Crystal; Symmetry; System; Theory; Volume [Å³/atom]
Cd2Mg2SeTe3; R3m; -; PBEsol0+SOC; 31.7
Mg2BeCd3Te6; P3m1; -; PET-OMat-S (machine-learned potential); 33.5
CaGa2P4Si; #121; -; r2SCAN meta-GGA; 22.1
Bi3InSe3Te3; R3m; -; rVV10; 32.1
AlBa2Zn3; #8; -; PET-MAD-S 1.6 (machine-learned potential); 27.1
Ni3Rh; #221; -; PET-OMat-S (machine-learned potential); 11.7
Al5TaTi2; #47; -; SCAN; 15.8
PbSbY2Zr2; #74; -; GAM; 26.6
ordered GaAs0.5Sb0.5; #156; under 6 GPa pressure; PET-OMAD-S (machine-learned potential); 23.4
Nb2Ta; #12; +0.5% [100] uniaxial strain; rev-vdW-DF2; 17.9
Ag2AlSr2; #71; -; HSE06 hybrid DFT; 27.9
NbO5V; #62; -; DFT (PBEsol); 16.5